Relaxed structures from a DFT study of these cases:
- a 2-atom Co cluster on hydroxylated monoclinic HfO2(-111), with 2.3 terminal OH and 2.3 bridging OH per nm²
- a single Co adatom on hydroxylated monoclinic HfO2(-111), with 2.3 terminal OH and 2.3 bridging OH per nm²
- a 3-atom Co cluster on hydroxylated monoclinic HfO2(-111), with 2.3 terminal OH and 2.3 bridging OH per nm²
- a 4-atom Co cluster on hydroxylated monoclinic HfO2(-111), with 2.3 terminal OH and 2.3 bridging OH per nm²
- a 5-atom Co cluster on hydroxylated monoclinic HfO2(-111), with 2.3 terminal OH and 2.3 bridging OH per nm²
- a 6-atom Co cluster on hydroxylated monoclinic HfO2(-111), with 2.3 terminal OH and 2.3 bridging OH per nm²

They can include metastable forms and reference structures, such as a clean host or a free molecule. Learned potentials proposed many of the starting structures, and made any amorphous part.

A slab (CoH12Hf36O78, net moment 1 μB), relaxed in r2SCAN+rVV10 with the first 45 atoms held:
127
Lattice="11.8704 0 0 -4.9449 11.0328 0 0 0 29.8" pbc="T T F"
H 5.752 0.768 2.002
H 0.146 4.445 2.002
H 6.412 8.123 2.002
O 6.536 0.736 2.554
O 0.931 4.414 2.554
O 7.197 8.091 2.554
H 7.313 2.318 2.788
H 1.708 5.995 2.788
H -3.897 9.673 2.788
O 7.826 3.063 3.194
O 2.221 6.74 3.194
O -3.384 10.418 3.194
O 10.59 0.437 3.717
O 4.985 4.115 3.717
O -0.62 7.792 3.717
O 4.18 0.523 3.891
O -1.425 4.201 3.891
O 4.84 7.878 3.891
O 1.743 1.993 4.308
Hf 9.5 2.306 4.263
O 8.008 5.67 4.308
Hf 3.895 5.984 4.263
O 2.403 9.348 4.308
Hf -1.71 9.662 4.263
Hf 6.26 0.164 4.484
O 8.253 0.694 4.527
Hf 3.756 2.563 4.467
Hf 0.655 3.842 4.484
O 2.648 4.372 4.527
Hf -1.849 6.241 4.467
Hf 6.92 7.519 4.484
O -2.957 8.05 4.527
Hf 4.416 9.918 4.467
Hf 0.508 0.409 4.787
Hf 6.773 4.087 4.787
Hf 1.168 7.764 4.787
O 5.818 2.115 5.187
O 0.212 5.793 5.187
O 6.478 9.47 5.187
O -0.556 2.245 5.378
O 5.71 5.923 5.378
O 0.105 9.6 5.378
O 8.502 3.201 5.728
O 2.897 6.879 5.728
O -2.708 10.556 5.728
O 3.694 2.776 6.435
O -1.892 6.461 6.435
O 4.364 10.131 6.431
O 6.61 0.159 6.777
O 1.017 3.841 6.8
O 7.278 7.5 6.797
O 0.207 0.302 6.941
O 6.465 3.977 6.944
O 0.858 7.649 6.947
Hf 5.489 1.981 7.288
Hf -0.109 5.66 7.296
Hf 6.153 9.332 7.296
Hf -0.268 2.286 7.545
Hf 0.393 9.638 7.542
O 4.216 0.411 7.594
O -1.382 4.087 7.575
Hf 5.989 5.953 7.58
O 4.891 7.767 7.595
O 9.637 1.686 7.697
Hf 8.512 3.5 7.749
O 4.006 5.361 7.68
Hf 2.915 7.191 7.748
O -1.578 9.022 7.713
Hf -2.698 10.841 7.751
Hf 8.36 0.125 7.974
Hf 2.754 3.802 8.004
Hf -2.857 7.457 7.992
O 8.048 5.473 8.343
O 2.425 9.173 8.323
O 1.766 1.789 8.355
O 7.232 1.957 8.5
O -3.98 9.304 8.511
O 1.633 5.65 8.551
O 4.53 2.985 8.845
O 5.205 10.35 8.847
O -1.092 6.578 8.877
O -0.245 2.639 9.583
O 5.975 6.143 9.605
O 0.394 9.952 9.566
O 8.821 3.522 9.915
O 3.281 7.276 9.877
O -2.405 10.882 9.926
O 8.047 0.003 10.063
O 2.392 3.672 10.111
O -3.192 7.342 10.092
Hf 1.49 1.688 10.488
Hf 7.72 5.35 10.498
Hf 2.126 9.075 10.49
O 5.604 1.378 10.764
Hf 7.594 1.931 10.806
Hf 4.497 3.196 10.802
Hf 2.049 5.714 10.776
Hf -1.115 6.897 10.824
O 0.858 7.495 10.758
O 6.217 8.768 10.804
Hf -3.636 9.279 10.804
Hf 5.163 10.606 10.81
O 0.234 0.113 10.942
O 6.518 3.749 11.018
Hf -0.602 10.824 11.041
Hf -1.256 3.493 11.056
O 0.095 5.104 11.062
Hf 5.001 7.152 11.156
O 4.046 5.153 11.34
O 9.682 1.605 11.416
O -1.545 8.915 11.398
O 3.253 1.663 11.585
O -2.333 5.324 11.551
O 3.87 9.188 11.704
O 0.387 2.602 12.14
O 6.748 6.364 12.101
O 1.057 10.051 12.115
H 7.239 7.099 12.539
H 1.586 10.799 12.507
O 7.332 1.289 12.724
H 0.896 3.17 12.726
O -3.886 8.754 12.747
Co 3.139 7.8 12.756
O 2.168 6.207 12.907
H 8.129 1.24 13.258
H 2.848 5.611 13.254
H -3.085 8.725 13.276

A slab (CoH12Hf36O78, net moment 3 μB), relaxed in r2SCAN+rVV10 with the first 45 atoms held:
127
Lattice="11.8704 0 0 -4.9449 11.0328 0 0 0 29.8" pbc="T T F"
H 5.752 0.768 2.002
H 0.146 4.445 2.002
H 6.412 8.123 2.002
O 6.536 0.736 2.554
O 0.931 4.414 2.554
O 7.197 8.091 2.554
H 7.313 2.318 2.788
H 1.708 5.995 2.788
H -3.897 9.673 2.788
O 7.826 3.063 3.194
O 2.221 6.74 3.194
O -3.384 10.418 3.194
O 10.59 0.437 3.717
O 4.985 4.115 3.717
O -0.62 7.792 3.717
O 4.18 0.523 3.891
O -1.425 4.201 3.891
O 4.84 7.878 3.891
O 1.743 1.993 4.308
Hf 9.5 2.306 4.263
O 8.008 5.67 4.308
Hf 3.895 5.984 4.263
O 2.403 9.348 4.308
Hf -1.71 9.662 4.263
Hf 6.26 0.164 4.484
O 8.253 0.694 4.527
Hf 3.756 2.563 4.467
Hf 0.655 3.842 4.484
O 2.648 4.372 4.527
Hf -1.849 6.241 4.467
Hf 6.92 7.519 4.484
O -2.957 8.05 4.527
Hf 4.416 9.918 4.467
Hf 0.508 0.409 4.787
Hf 6.773 4.087 4.787
Hf 1.168 7.764 4.787
O 5.818 2.115 5.187
O 0.212 5.793 5.187
O 6.478 9.47 5.187
O -0.556 2.245 5.378
O 5.71 5.923 5.378
O 0.105 9.6 5.378
O 8.502 3.201 5.728
O 2.897 6.879 5.728
O -2.708 10.556 5.728
O 3.699 2.764 6.432
O -1.91 6.443 6.434
O 4.363 10.126 6.435
O 6.609 0.145 6.795
O 1.009 3.822 6.784
O 7.276 7.51 6.793
O 0.208 0.295 6.942
O 6.47 3.978 6.936
O 0.863 7.658 6.943
Hf 5.492 1.976 7.294
Hf -0.112 5.652 7.29
Hf 6.15 9.334 7.293
Hf -0.267 2.274 7.547
Hf 5.995 5.955 7.544
O 4.225 0.412 7.626
O -1.379 4.086 7.614
O 4.886 7.77 7.611
Hf 0.385 9.632 7.585
O 9.629 1.674 7.681
Hf 8.514 3.488 7.75
O 4.023 5.364 7.679
O -1.597 9.033 7.681
Hf 2.902 7.181 7.751
Hf -2.691 10.854 7.754
Hf 8.354 0.116 7.987
Hf 2.757 3.802 7.978
Hf -2.85 7.467 7.988
O 1.775 1.793 8.357
O 8.034 5.464 8.352
O 2.432 9.157 8.355
O 7.234 1.953 8.501
O 1.629 5.637 8.492
O -3.981 9.313 8.534
O 4.557 3.012 8.838
O -1.063 6.667 8.839
O 5.208 10.338 8.854
O -0.275 2.532 9.576
O 5.998 6.242 9.577
O 0.352 9.848 9.614
O 8.812 3.515 9.92
O 3.202 7.2 9.917
O -2.384 10.875 9.933
O 2.429 3.685 10.061
O -3.191 7.328 10.089
O 3.086 11.025 10.084
Hf 1.478 1.688 10.512
Hf 7.749 5.352 10.497
Hf 2.1 9.04 10.511
O 0 5.045 10.734
O 5.601 1.426 10.792
Hf 7.592 1.929 10.82
Hf 4.502 3.247 10.797
Hf 1.991 5.604 10.807
Hf -1.1 6.84 10.799
O 6.28 8.76 10.841
Hf -3.607 9.306 10.77
Hf 5.143 10.571 10.808
O 0.241 0.097 10.988
Hf -1.255 3.449 11.041
O 6.518 3.79 10.985
Hf 4.998 7.152 11.032
O 0.904 7.426 11.015
Hf -0.613 10.899 11.132
O 9.676 1.559 11.413
O 4.066 5.27 11.42
O -1.562 8.815 11.42
O 3.261 1.748 11.533
O -2.34 5.319 11.575
O 3.925 9.018 11.563
O 0.424 2.703 12.101
O 6.688 6.364 12.112
O 1.137 10.072 12.081
H 0.942 3.452 12.502
H 1.629 10.791 12.545
H 7.242 7.03 12.554
O 1.707 4.989 12.726
O 7.341 1.385 12.756
O -3.728 8.864 12.85
Co -1.944 9.764 13.153
H 8.135 1.362 13.296
H 2.487 4.947 13.284
H 7.392 9.213 13.339

A slab (CoH12Hf36O78, net moment 1 μB), relaxed in PBEsol with the first 45 atoms held:
127
Lattice="11.8704 0 0 -4.9449 11.0328 0 0 0 29.8" pbc="T T F"
H 5.752 0.768 2.002
H 0.146 4.445 2.002
H 6.412 8.123 2.002
O 6.536 0.736 2.554
O 0.931 4.414 2.554
O 7.197 8.091 2.554
H 7.313 2.318 2.788
H 1.708 5.995 2.788
H -3.897 9.673 2.788
O 7.826 3.063 3.194
O 2.221 6.74 3.194
O -3.384 10.418 3.194
O 10.59 0.437 3.717
O 4.985 4.115 3.717
O -0.62 7.792 3.717
O 4.18 0.523 3.891
O -1.425 4.201 3.891
O 4.84 7.878 3.891
O 1.743 1.993 4.308
Hf 9.5 2.306 4.263
O 8.008 5.67 4.308
Hf 3.895 5.984 4.263
O 2.403 9.348 4.308
Hf -1.71 9.662 4.263
Hf 6.26 0.164 4.484
O 8.253 0.694 4.527
Hf 3.756 2.563 4.467
Hf 0.655 3.842 4.484
O 2.648 4.372 4.527
Hf -1.849 6.241 4.467
Hf 6.92 7.519 4.484
O -2.957 8.05 4.527
Hf 4.416 9.918 4.467
Hf 0.508 0.409 4.787
Hf 6.773 4.087 4.787
Hf 1.168 7.764 4.787
O 5.818 2.115 5.187
O 0.212 5.793 5.187
O 6.478 9.47 5.187
O -0.556 2.245 5.378
O 5.71 5.923 5.378
O 0.105 9.6 5.378
O 8.502 3.201 5.728
O 2.897 6.879 5.728
O -2.708 10.556 5.728
O 3.695 2.782 6.436
O -1.891 6.464 6.434
O 4.368 10.14 6.43
O 6.61 0.165 6.778
O 1.018 3.842 6.801
O 7.279 7.503 6.797
O 0.213 0.306 6.938
O 6.47 3.977 6.94
O 0.859 7.651 6.944
Hf 5.485 1.978 7.281
Hf -0.109 5.654 7.29
Hf 6.15 9.329 7.29
Hf -0.266 2.291 7.544
Hf 0.399 9.642 7.545
O 4.212 0.412 7.587
O -1.387 4.087 7.563
Hf 5.989 5.957 7.571
O 4.887 7.768 7.577
O 9.639 1.689 7.708
O 4.008 5.364 7.682
Hf 2.904 7.196 7.749
O -1.576 9.024 7.723
Hf 8.507 3.5 7.75
Hf -2.701 10.843 7.752
Hf 8.361 0.127 7.98
Hf 2.755 3.814 8.012
Hf -2.854 7.461 7.991
O 8.037 5.473 8.349
O 2.419 9.178 8.322
O 1.761 1.793 8.363
O 7.231 1.955 8.505
O -3.979 9.305 8.51
O 1.63 5.65 8.551
O 4.53 2.985 8.842
O 5.205 10.345 8.844
O -1.097 6.565 8.871
O -0.241 2.663 9.58
O 5.97 6.161 9.598
O 0.39 9.968 9.566
O 8.819 3.524 9.916
O 3.293 7.271 9.851
O -2.411 10.886 9.928
O 8.056 0.004 10.069
O 2.404 3.69 10.12
O -3.188 7.345 10.083
Hf 1.491 1.691 10.488
Hf 7.716 5.354 10.5
Hf 2.123 9.079 10.511
O 0.844 7.499 10.729
O 5.606 1.394 10.777
Hf 7.599 1.938 10.796
Hf 4.493 3.198 10.798
Hf 2.058 5.745 10.785
Hf -1.118 6.896 10.815
O 6.222 8.771 10.791
Hf -3.63 9.283 10.786
Hf 5.163 10.598 10.807
O 0.232 0.115 10.951
O 6.52 3.756 11.022
Hf -0.594 10.828 11.045
Hf -1.253 3.496 11.058
O 0.105 5.119 11.105
Hf 5.007 7.146 11.138
O 9.68 1.611 11.422
O 4.062 5.166 11.362
O -1.553 8.918 11.404
O -2.332 5.326 11.54
O 3.253 1.668 11.576
O 3.897 9.161 11.71
O 0.384 2.603 12.139
O 6.743 6.392 12.094
O 1.062 10.085 12.114
H 7.256 7.181 12.484
H 1.609 10.874 12.485
O 7.332 1.229 12.703
H 0.898 3.225 12.681
Co 3.052 7.808 12.666
O 7.973 8.659 12.712
O 2.235 6.205 12.935
H 8.152 1.152 13.217
H 2.97 5.631 13.243
H -3.073 8.605 13.223

A slab (CoH12Hf36O78, net moment 1 μB), relaxed in rev-vdW-DF2 with the first 45 atoms held:
127
Lattice="11.8704 0 0 -4.9449 11.0328 0 0 0 29.8" pbc="T T F"
H 5.752 0.768 2.002
H 0.146 4.445 2.002
H 6.412 8.123 2.002
O 6.536 0.736 2.554
O 0.931 4.414 2.554
O 7.197 8.091 2.554
H 7.313 2.318 2.788
H 1.708 5.995 2.788
H -3.897 9.673 2.788
O 7.826 3.063 3.194
O 2.221 6.74 3.194
O -3.384 10.418 3.194
O 10.59 0.437 3.717
O 4.985 4.115 3.717
O -0.62 7.792 3.717
O 4.18 0.523 3.891
O -1.425 4.201 3.891
O 4.84 7.878 3.891
O 1.743 1.993 4.308
Hf 9.5 2.306 4.263
O 8.008 5.67 4.308
Hf 3.895 5.984 4.263
O 2.403 9.348 4.308
Hf -1.71 9.662 4.263
Hf 6.26 0.164 4.484
O 8.253 0.694 4.527
Hf 3.756 2.563 4.467
Hf 0.655 3.842 4.484
O 2.648 4.372 4.527
Hf -1.849 6.241 4.467
Hf 6.92 7.519 4.484
O -2.957 8.05 4.527
Hf 4.416 9.918 4.467
Hf 0.508 0.409 4.787
Hf 6.773 4.087 4.787
Hf 1.168 7.764 4.787
O 5.818 2.115 5.187
O 0.212 5.793 5.187
O 6.478 9.47 5.187
O -0.556 2.245 5.378
O 5.71 5.923 5.378
O 0.105 9.6 5.378
O 8.502 3.201 5.728
O 2.897 6.879 5.728
O -2.708 10.556 5.728
O -1.897 6.461 6.449
O 4.362 10.136 6.446
O 3.69 2.776 6.451
O 6.615 0.161 6.793
O 1.022 3.841 6.817
O 7.282 7.499 6.813
O 0.209 0.301 6.957
O 6.466 3.973 6.958
O 0.857 7.646 6.964
Hf 5.487 1.979 7.303
Hf -0.111 5.656 7.313
Hf 6.151 9.332 7.312
O 4.212 0.409 7.616
Hf -0.266 2.285 7.57
O -1.388 4.084 7.591
Hf 5.989 5.952 7.6
O 4.886 7.766 7.607
Hf 0.398 9.638 7.571
O 9.638 1.679 7.72
O 4.006 5.355 7.696
O -1.577 9.015 7.737
Hf 8.505 3.491 7.77
Hf 2.904 7.189 7.769
Hf -2.703 10.835 7.771
Hf 8.358 0.117 8.013
Hf 2.753 3.8 8.04
Hf -2.858 7.452 8.024
O 1.763 1.786 8.394
O 8.039 5.465 8.382
O 2.423 9.171 8.356
O 7.227 1.948 8.54
O -3.983 9.299 8.546
O 1.626 5.642 8.591
O 4.536 2.979 8.884
O -1.099 6.557 8.915
O 5.209 10.341 8.886
O -0.25 2.642 9.624
O 5.966 6.15 9.642
O 0.387 9.951 9.609
O 3.293 7.266 9.896
O 8.824 3.514 9.955
O -2.405 10.876 9.966
O -3.196 7.333 10.138
O 3.106 11.025 10.123
O 2.4 3.674 10.165
Hf 1.491 1.682 10.538
Hf 7.719 5.341 10.548
Hf 2.128 9.064 10.557
O 5.606 1.373 10.821
Hf 2.054 5.725 10.838
O 0.843 7.489 10.778
O 6.221 8.751 10.834
Hf 7.599 1.925 10.869
Hf 4.494 3.187 10.853
Hf -1.123 6.883 10.873
Hf -3.633 9.271 10.858
Hf 5.164 10.587 10.864
O 0.233 0.107 11.005
Hf -1.255 3.482 11.121
O 6.518 3.747 11.08
O 0.098 5.101 11.144
Hf -0.601 10.813 11.102
Hf 4.997 7.132 11.202
O 4.058 5.155 11.417
O 9.682 1.595 11.49
O -1.552 8.903 11.47
O -2.344 5.311 11.621
O 3.249 1.654 11.653
O 3.896 9.146 11.78
O 0.392 2.589 12.211
O 6.733 6.36 12.172
O 1.056 10.053 12.189
H 7.238 7.117 12.595
H 1.588 10.816 12.586
O 7.324 1.28 12.8
H 0.908 3.178 12.785
Co 3.038 7.793 12.759
O -3.907 8.724 12.809
O 2.179 6.181 13.004
H 8.126 1.23 13.346
H 2.848 5.594 13.409
H -3.105 8.696 13.356

A slab (Co2H12Hf36O78, net moment 4 μB), relaxed in r2SCAN+rVV10 with the first 45 atoms held:
128
Lattice="11.8704 0 0 -4.9449 11.0328 0 0 0 29.8" pbc="T T F"
H 5.752 0.768 2.002
H 0.146 4.445 2.002
H 6.412 8.123 2.002
O 6.536 0.736 2.554
O 0.931 4.414 2.554
O 7.197 8.091 2.554
H 7.313 2.318 2.788
H 1.708 5.995 2.788
H -3.897 9.673 2.788
O 7.826 3.063 3.194
O 2.221 6.74 3.194
O -3.384 10.418 3.194
O 10.59 0.437 3.717
O 4.985 4.115 3.717
O -0.62 7.792 3.717
O 4.18 0.523 3.891
O -1.425 4.201 3.891
O 4.84 7.878 3.891
O 1.743 1.993 4.308
Hf 9.5 2.306 4.263
O 8.008 5.67 4.308
Hf 3.895 5.984 4.263
O 2.403 9.348 4.308
Hf -1.71 9.662 4.263
Hf 6.26 0.164 4.484
O 8.253 0.694 4.527
Hf 3.756 2.563 4.467
Hf 0.655 3.842 4.484
O 2.648 4.372 4.527
Hf -1.849 6.241 4.467
Hf 6.92 7.519 4.484
O -2.957 8.05 4.527
Hf 4.416 9.918 4.467
Hf 0.508 0.409 4.787
Hf 6.773 4.087 4.787
Hf 1.168 7.764 4.787
O 5.818 2.115 5.187
O 0.212 5.793 5.187
O 6.478 9.47 5.187
O -0.556 2.245 5.378
O 5.71 5.923 5.378
O 0.105 9.6 5.378
O 8.502 3.201 5.728
O 2.897 6.879 5.728
O -2.708 10.556 5.728
O 3.69 2.776 6.436
O -1.893 6.447 6.437
O 4.363 10.142 6.431
O 6.611 0.155 6.796
O 1.022 3.834 6.807
O 7.274 7.503 6.78
O 0.205 0.303 6.941
O 6.47 3.98 6.944
O 0.871 7.647 6.951
Hf 5.465 1.997 7.326
Hf -0.1 5.651 7.297
Hf 6.149 9.337 7.292
Hf -0.264 2.288 7.547
Hf 5.994 5.959 7.544
Hf 0.393 9.638 7.543
O 4.218 0.4 7.607
O -1.378 4.094 7.596
O 4.875 7.776 7.584
O 9.63 1.688 7.685
Hf 8.516 3.502 7.745
O 4.017 5.366 7.704
Hf 2.91 7.176 7.748
O -1.582 9.023 7.678
Hf -2.7 10.84 7.748
Hf 8.358 0.125 7.98
Hf 2.79 3.772 8.041
Hf -2.849 7.467 7.979
O 8.038 5.48 8.342
O 2.439 9.166 8.344
O 1.758 1.788 8.367
O 7.246 1.961 8.514
O -3.984 9.296 8.492
O 1.63 5.625 8.561
O 4.512 2.954 8.867
O -1.053 6.639 8.871
O 5.197 10.36 8.852
O -0.281 2.583 9.59
O 6.012 6.307 9.555
O 0.39 9.882 9.576
O 8.845 3.537 9.905
O 3.199 7.25 9.91
O -2.415 10.833 9.891
O 8.028 0.006 10.101
O -3.166 7.356 10.081
O 2.411 3.652 10.169
Hf 1.479 1.662 10.496
Hf 7.73 5.386 10.482
Hf 2.14 9.056 10.492
O 5.615 1.362 10.767
Hf 7.575 1.978 10.754
O 6.507 3.807 10.807
Hf 2.004 5.646 10.78
Hf -1.114 6.903 10.824
O 6.257 8.791 10.752
Hf -3.622 9.287 10.801
Hf 5.149 10.593 10.813
O 0.025 5.091 10.946
O 0.231 0.11 10.982
Hf 4.482 3.178 10.989
Hf 5.019 7.198 11.032
O 0.908 7.468 10.992
Hf -0.613 10.811 11.036
Hf -1.265 3.475 11.057
O 4.067 5.335 11.346
O -1.541 8.918 11.426
O 3.226 1.527 11.548
O 9.607 1.597 11.456
O -2.353 5.348 11.568
O 3.925 9.05 11.578
O 0.406 2.643 12.132
O 6.685 6.404 12.08
O 1.076 10.046 12.124
H 7.203 7.133 12.508
H 0.995 3.255 12.598
H 1.564 10.747 12.585
O -3.905 8.718 12.733
O 7.185 1.826 12.839
O 2.057 5.318 12.873
Co 3.826 4.397 13.239
H -3.123 8.699 13.29
H 7.975 1.828 13.392
Co 5.515 2.876 13.478
H 1.303 5.43 13.457

A slab (Co2H12Hf36O78, net moment 4 μB), relaxed in r2SCAN+rVV10 with the first 45 atoms held:
128
Lattice="11.8704 0 0 -4.9449 11.0328 0 0 0 29.8" pbc="T T F"
H 5.752 0.768 2.002
H 0.146 4.445 2.002
H 6.412 8.123 2.002
O 6.536 0.736 2.554
O 0.931 4.414 2.554
O 7.197 8.091 2.554
H 7.313 2.318 2.788
H 1.708 5.995 2.788
H -3.897 9.673 2.788
O 7.826 3.063 3.194
O 2.221 6.74 3.194
O -3.384 10.418 3.194
O 10.59 0.437 3.717
O 4.985 4.115 3.717
O -0.62 7.792 3.717
O 4.18 0.523 3.891
O -1.425 4.201 3.891
O 4.84 7.878 3.891
O 1.743 1.993 4.308
Hf 9.5 2.306 4.263
O 8.008 5.67 4.308
Hf 3.895 5.984 4.263
O 2.403 9.348 4.308
Hf -1.71 9.662 4.263
Hf 6.26 0.164 4.484
O 8.253 0.694 4.527
Hf 3.756 2.563 4.467
Hf 0.655 3.842 4.484
O 2.648 4.372 4.527
Hf -1.849 6.241 4.467
Hf 6.92 7.519 4.484
O -2.957 8.05 4.527
Hf 4.416 9.918 4.467
Hf 0.508 0.409 4.787
Hf 6.773 4.087 4.787
Hf 1.168 7.764 4.787
O 5.818 2.115 5.187
O 0.212 5.793 5.187
O 6.478 9.47 5.187
O -0.556 2.245 5.378
O 5.71 5.923 5.378
O 0.105 9.6 5.378
O 8.502 3.201 5.728
O 2.897 6.879 5.728
O -2.708 10.556 5.728
O 3.715 2.774 6.443
O -1.898 6.465 6.425
O 4.352 10.135 6.437
O 6.627 0.17 6.813
O 1.016 3.823 6.794
O 7.267 7.518 6.777
O 0.202 0.308 6.949
O 0.862 7.654 6.937
O 6.471 3.961 6.954
Hf 5.501 1.978 7.301
Hf -0.111 5.66 7.29
Hf 6.136 9.344 7.304
Hf 5.996 5.96 7.533
Hf 0.391 9.645 7.538
O 4.223 0.418 7.589
Hf -0.277 2.29 7.581
O -1.388 4.098 7.562
O 4.878 7.754 7.591
O 9.617 1.684 7.708
Hf 8.524 3.51 7.742
O 4.026 5.335 7.695
Hf 2.909 7.156 7.749
O -1.579 9.053 7.694
Hf -2.704 10.862 7.757
Hf 8.383 0.098 8.035
Hf 2.751 3.778 8
Hf -2.854 7.492 7.959
O 8.034 5.505 8.309
O 2.409 9.133 8.348
O 1.766 1.801 8.366
O 1.626 5.621 8.506
O -3.982 9.322 8.503
O 7.245 1.951 8.595
O -1.067 6.681 8.83
O 4.548 2.923 8.895
O 5.168 10.29 8.867
O -0.252 2.636 9.593
O 5.997 6.224 9.563
O 0.4 9.983 9.58
O 8.843 3.623 9.862
O 3.213 7.181 9.899
O -2.402 10.898 9.924
O -3.182 7.381 10.05
O 2.437 3.674 10.103
O 3.06 10.962 10.144
Hf 1.432 1.714 10.513
Hf 7.76 5.407 10.464
Hf 2.122 9.021 10.475
Hf 7.669 2.015 10.759
Hf 4.513 3.218 10.844
O -0.025 5.11 10.785
Hf 1.969 5.606 10.806
Hf -1.112 6.945 10.784
O 6.235 8.724 10.806
Hf -3.631 9.299 10.803
O 6.524 3.807 10.927
O 0.895 7.467 10.949
Hf 5.162 10.538 10.902
O 0.244 0.095 10.994
O 5.71 1.432 11.088
O 9.756 1.533 11.089
Hf -1.321 3.557 11.126
Hf 5.01 7.083 11.056
Hf -0.6 10.847 11.058
O 4.069 5.222 11.437
O -1.541 8.974 11.409
O 3.266 1.667 11.553
O -2.343 5.474 11.555
O 3.826 8.798 11.698
O 0.381 2.725 12.127
O 6.708 6.356 12.107
O 1.057 9.983 12.136
H 7.219 7.119 12.493
O 8.806 3.121 12.556
H 0.9 3.452 12.551
H 1.603 10.666 12.575
O 1.707 5.07 12.747
O -3.875 8.657 12.72
Co 9.056 1.211 13.037
H 8.394 3.823 13.073
Co 3.885 10.03 13.217
H 2.503 5.031 13.283
H -3.081 8.627 13.261

A slab (Co2H12Hf36O78, net moment 4 μB), relaxed in r2SCAN+rVV10 with the first 45 atoms held:
128
Lattice="11.8704 0 0 -4.9449 11.0328 0 0 0 29.8" pbc="T T F"
H 5.752 0.768 2.002
H 0.146 4.445 2.002
H 6.412 8.123 2.002
O 6.536 0.736 2.554
O 0.931 4.414 2.554
O 7.197 8.091 2.554
H 7.313 2.318 2.788
H 1.708 5.995 2.788
H -3.897 9.673 2.788
O 7.826 3.063 3.194
O 2.221 6.74 3.194
O -3.384 10.418 3.194
O 10.59 0.437 3.717
O 4.985 4.115 3.717
O -0.62 7.792 3.717
O 4.18 0.523 3.891
O -1.425 4.201 3.891
O 4.84 7.878 3.891
O 1.743 1.993 4.308
Hf 9.5 2.306 4.263
O 8.008 5.67 4.308
Hf 3.895 5.984 4.263
O 2.403 9.348 4.308
Hf -1.71 9.662 4.263
Hf 6.26 0.164 4.484
O 8.253 0.694 4.527
Hf 3.756 2.563 4.467
Hf 0.655 3.842 4.484
O 2.648 4.372 4.527
Hf -1.849 6.241 4.467
Hf 6.92 7.519 4.484
O -2.957 8.05 4.527
Hf 4.416 9.918 4.467
Hf 0.508 0.409 4.787
Hf 6.773 4.087 4.787
Hf 1.168 7.764 4.787
O 5.818 2.115 5.187
O 0.212 5.793 5.187
O 6.478 9.47 5.187
O -0.556 2.245 5.378
O 5.71 5.923 5.378
O 0.105 9.6 5.378
O 8.502 3.201 5.728
O 2.897 6.879 5.728
O -2.708 10.556 5.728
O 3.708 2.772 6.435
O -1.911 6.431 6.429
O 4.354 10.121 6.434
O 6.619 0.163 6.8
O 1.004 3.821 6.793
O 7.267 7.499 6.781
O 0.201 0.302 6.941
O 6.471 3.971 6.943
O 0.865 7.653 6.936
Hf 5.494 1.984 7.298
Hf -0.115 5.652 7.293
Hf 6.151 9.329 7.287
Hf 5.996 5.95 7.548
Hf 0.391 9.634 7.54
O 4.229 0.416 7.608
Hf -0.274 2.274 7.588
O -1.377 4.087 7.631
O 4.885 7.76 7.624
O 9.613 1.681 7.687
O 4.019 5.35 7.683
O -1.582 9.041 7.672
Hf -2.701 10.857 7.745
Hf 8.523 3.505 7.759
Hf 2.905 7.162 7.752
Hf 8.36 0.116 7.994
Hf 2.745 3.789 7.986
Hf -2.852 7.48 7.966
O 1.78 1.799 8.344
O 2.429 9.141 8.349
O 8.03 5.473 8.356
O 1.62 5.623 8.507
O -3.978 9.318 8.483
O 7.24 1.973 8.553
O -1.051 6.691 8.829
O 5.2 10.342 8.834
O 4.54 2.979 8.855
O -0.296 2.461 9.618
O 5.982 6.191 9.586
O 0.386 9.907 9.573
O 3.187 7.183 9.921
O -2.401 10.872 9.911
O 8.847 3.571 9.965
O -3.181 7.368 10.034
O 2.412 3.659 10.084
O 3.069 11.005 10.09
Hf 1.448 1.665 10.501
Hf 7.721 5.376 10.526
Hf 2.139 9.03 10.492
O 6.259 8.704 10.722
O 5.624 1.405 10.838
Hf 7.608 1.963 10.79
Hf 4.475 3.214 10.809
O -0.063 5.093 10.81
Hf 1.956 5.59 10.819
Hf -1.097 6.962 10.785
Hf -3.623 9.275 10.795
Hf 5.163 10.504 10.792
O 0.244 0.053 11.011
O 6.49 3.772 10.979
Hf 4.988 7.121 11.041
O 0.906 7.46 10.985
Hf -0.602 10.832 11.03
Hf -1.267 3.478 11.18
O 9.672 1.438 11.392
O 4.045 5.232 11.412
O -1.547 8.954 11.42
O 3.271 1.653 11.562
O 3.92 8.988 11.572
O -2.405 5.608 11.656
O 0.498 2.671 12.089
O 6.657 6.385 12.121
O 1.073 10.027 12.101
H 7.178 7.148 12.5
H 1.646 10.704 12.515
H 0.972 3.397 12.561
O 7.962 8.646 12.714
O 7.461 1.292 12.829
O 1.712 5.045 12.754
Co 9.175 2.245 13.183
Co 9.231 4.489 13.199
H 6.728 1.645 13.342
H 2.508 5.028 13.292
H -3.122 8.608 13.265
